fluorinated monoclinic HfO2(-111), with 18.3 F per nm², Hf atom (bonded to 4 N, and to 2 F of the surface) of intact adsorbed Hf(NMe2)4, coverage 0.76 per nm²; PBEsol ΔSCF on r²SCAN+rVV10 geometries (remark: its lab check passed, but had no case like this; the surface is metastable, as it has a lower form; a bond of the surface opens; less sure for a transition metal in a compound); ΔBE(Hf 4f7/2) vs. the substrate peak -0.61 eV